| Crystal | Symmetry | Theory | Remark | Highest zone-center phonon frequency [cm-1] |
|---|---|---|---|---|
| rhombohedral Hf4AuCu2Ga | R-3m | MACE-MPA-0 (machine-learned potential) | without LO-TO splitting | 183 |
| monoclinic Pb3Zn4Te7 | Cm | DFT (PBEsol) | without LO-TO splitting | 190 |
| orthorhombic Mg3GaSn4 | Pmmm | SevenNet-l3i5 (machine-learned potential) | without LO-TO splitting | 171 |
| KIBr | Cm | r2SCAN meta-GGA | without LO-TO splitting | 192 |